We ran DFT-r2SCAN on NaZrO(PO4) in No. 15 and found that its average volume per atom is 12.8 A^3/atom.

We ran DFT-r2SCAN on AgTaF6 in No. 163 and found that its m*_DOS (electrons) is 7.3 m_0, its effective density of states in the conduction band at room temperature is 4.9e+20 cm⁻³, its energy offset of the second conduction band from the first is 0.00 eV, its hole eff. mass is 9.8 m_0, its m_h* (DOS) is 18 m_0 and its valence-band effective DOS at room temperature is 1.9e+21 cm⁻³.

We ran r2SCAN+rVV10 on C9H6N2O in No. 2 and found that its N 2p electron count per atom (filled states) is 3.5 and its barycentre of the filled part of the N 2p band referenced to the valence band edge E_v is -3.19 eV.

When TbAg3(CN)6·3H2O in No. 193 is calculated with r2SCAN+rVV10, the m*_DOS (electrons) is 0.81 m_0, the effective density of states in the conduction band at room temperature is 1.8e+19 cm⁻³, the energy offset of the second conduction band from the first is 0.00 eV, the hole eff. mass is 1.8 m_0, the m_h* (DOS) is 3.0 m_0 and the valence-band effective DOS at room temperature is 1.3e+20 cm⁻³.

We ran r2SCAN shifted to the HSE06 gap on orthorhombic Cu2ZnSiSe4 and found that its long-wavelength refractive index is 2.69, its electronic dielectric constant is 7.26, its 589 nm refractive index is 2.97, its Δn (long-wavelength limit) is 0.084, its refractive-index anisotropy at 589 nm is 0.198 and its absorption threshold for vertical transitions at α = 1 μm⁻¹ is 1.90 eV.

When Ba4AgCuO6 in No. 63 is calculated with r2SCAN+U, the distance between the nearest copper and oxygen atoms is 1.84 Å, the distance between the nearest silver and oxygen atoms is 2.10 Å and the distance between the nearest barium and oxygen atoms is 2.59 Å.

When CaLa2ZnN in No. 123 is calculated with r2SCAN+rVV10, the R at λ = 450 nm is 46 %, the R at λ = 550 nm is 46 %, the R at λ = 633 nm is 45 % and the R at λ = 650 nm is 45 %.

When CuMg(SeO3)2 in No. 12 is calculated with r2SCAN shifted to the HSE06 gap, the refractive index at 589 nm at 43° to the c axis is 1.73, the real part of the refractive index at 589 nm with the electric field 46° off the a axis is 1.92 and the refractive index at 589 nm for light polarized along b is 2.00.

We ran DFT-r2SCAN on ZnHf3N2 in P63/mmc and found that its DOS(E_F) (with SOC) is 0.53 per eV per atom and its cohesive energy with SOC is 6.14 eV per atom.

We ran DFT-r2SCAN on CaAuZn2 in No. 63 and found that its CIE 1976 lightness is 90, its a* (CIELAB colour) is -2, its b* value is 3 and its C* value in CIELAB color space is 4.

When ScFeGe in No. 129 is calculated with DFT-r2SCAN, the plasma energy ħω_p is 2.23 eV, the square root of the mean-square Fermi velocity is 2.41 ×10⁵ m/s, the λ × ρ_0 is 26.1 ×10⁻¹⁶ Ω m², the minimum plasma energy ħω_p is 0.88 eV, the ω_p,max is 2.66 eV and the ρ_0λ along the best axis is 18.3 ×10⁻¹⁶ Ω m².

We ran DFT-HSE06 on LiGd2MoO6 in No. 12 and found that its largest sphere-integrated Gd moment magnitude is 6.87 μ_B and its largest sphere-integrated Mo moment magnitude is 0.49 μ_B.

When Mg3Pd4In in No. 139 is calculated with DFT-r2SCAN, the unscreened Drude ħω_p is 7.38 eV, the unscreened plasma energy (minimum over polarisation directions) is 7.30 eV, the negative of the ratio of the real to the imaginary part of the permittivity at 633 nm is 1.5, the solar absorptance at zero transmittance is 24 %, the VLT (10 nm film) is 51 % and the average interband contribution to Im(ε) in the 800–2500 nm range is 9.0.

We ran DFT-r2SCAN on Pd3In2Sb2 in No. 14 and found that its magnitude of e²qQ/h at the Sb site is 272 MHz and its highest Sb NQR frequency is 81.3 MHz.

We ran DFT-r2SCAN on EuReH9 in No. 194 and found that its E above hull is 0.0 meV/atom, its cohesive energy of the solid is 3.10 eV per atom, its mass density is 6.00 g/cm^3 and its formation energy per atom including spin-orbit coupling is -0.294 eV per atom.

We ran DFT-r2SCAN on Pb3Zr2TiO9 in Cm and found that its bulk modulus K is 123 GPa.

We ran DFT-r2SCAN on AgAu3Zn in No. 2 and found that its Ag 4d electron count per atom (filled states) is 9.9, its barycentre of the filled part of the Ag 4d band referenced to the Fermi energy is -4.58 eV, its Au 5d electron count per atom (filled states) is 9.8, its barycentre of the filled part of the Au 5d band referenced to the Fermi energy is -4.62 eV, its Zn 3d electron count per atom (filled states) is 10 and its barycentre of the filled part of the Zn 3d band referenced to the Fermi energy is -7.80 eV.

We ran DFT-HSE06 on CaMoO3 in P21/c and found that its computed bandgap is 1.38 eV.

When VNiRh6 in No. 139 is calculated with DFT-r2SCAN, the imaginary part of the dielectric constant due to interband transitions at 3 eV is 19 and the imaginary part of the dielectric constant due to interband transitions at 5 eV is 4.8.

When HfPt7Si2 in No. 139 is calculated with DFT-r2SCAN, the elastic shear modulus is 91.0 GPa, the modulus of elasticity in tension is 242 GPa, the negative ratio of transverse to axial strain is 0.33, the mass density is 16.9 g/cm^3, the bulk modulus (K) is 238 GPa and the universal anisotropy index A^U is 0.45.

We ran r2SCAN+rVV10 shifted to the HSE06 gap on Ba2LaGaTe5 in Cmc21 and found that its n_a(589 nm) is 3.08, its refractive index at 589 nm for light polarized along b is 2.90 and its refractive index along the c axis at 589 nm is 2.91.

When delafossite CuCoO2 in R-3m is calculated with r2SCAN+U, the bulk modulus divided by modulus of rigidity is 2.59, the longitudinal sound velocity is 6.89 km s⁻¹, the transverse speed of sound is 3.48 km s⁻¹, the average acoustic velocity is 3.90 km s⁻¹, the Debye temperature (Θ_D) is 542 K and the minimal lattice thermal conductivity (k_min) is 1.7 W m⁻¹ K⁻¹.

We ran r2SCAN + spin-orbit coupling on RbBiClF3 in No. 12 and found that its SOC-induced valence-band spin splitting is 0.00 meV, its k-linear spin-splitting coefficient of the valence band is 0.00 eV Å, its conduction band spin-splitting energy is 0.00 meV and its linear spin-splitting coefficient of the conduction band is 0.00 eV Å.

We ran r2SCAN+rVV10 on KLiSrCl4 in P21/m and found that its E_f is -2.48 eV per atom.

When KNaOsF6 in P312 is calculated with DFT-r2SCAN, the distance between the nearest osmium and fluorine atoms is 1.95 Å, the distance between the nearest sodium and fluorine atoms is 2.29 Å and the distance between the nearest potassium and fluorine atoms is 2.66 Å.

We ran DFT-r2SCAN on Ac2In(SH)S4 in No. 36 and found that its E_f is -1.70 eV per atom.

When NiFe(PO4)2 in No. 146 is calculated with r2SCAN+U, the electron eff. mass (ab plane) is 1.9 m_0.

When Ca2Zn2Si3 in No. 63 is calculated with DFT-r2SCAN, the imaginary part of the dielectric constant due to interband transitions at 0.5 eV is 37, the imaginary part of the dielectric constant due to interband transitions at 0.75 eV is 20, the imaginary part of the dielectric constant due to interband transitions at 1 eV is 16, the imaginary part of the dielectric constant due to interband transitions at 1.25 eV is 17, the imaginary part of the dielectric constant due to interband transitions at 1.5 eV is 18 and the imaginary part of the dielectric constant due to interband transitions at 2 eV is 17.

When HfRh6Zn5 in No. 65 is calculated with DFT-r2SCAN, the hafnium electric field gradient (V_zz) is 1.30 ×10²¹ V/m², the asymmetry parameter of the electric field gradient at Hf is 0.14, the magnitude of e²qQ/h at the Hf site is 106 MHz and the highest Hf NQR frequency is 22.7 MHz.

When Ta5Si3N in P63/mcm is calculated with DFT-r2SCAN, the imaginary part of the dielectric constant due to interband transitions at 0.5 eV is 76, the imaginary part of the dielectric constant due to interband transitions at 0.75 eV is 51, the imaginary part of the dielectric constant due to interband transitions at 1 eV is 48, the imaginary part of the dielectric constant due to interband transitions at 1.25 eV is 37, the imaginary part of the dielectric constant due to interband transitions at 1.5 eV is 35 and the imaginary part of the dielectric constant due to interband transitions at 2 eV is 24.

We ran DFT-HSE06 on CsNaSiF6 in No. 149 and found that its computed smallest direct gap is 8.73 eV and its computed band gap with SOC is 8.72 eV.

We ran DFT-r2SCAN on Cs2PtF5 in P4/mmm and found that its magnetic moment per atom is 0.00 μB/atom.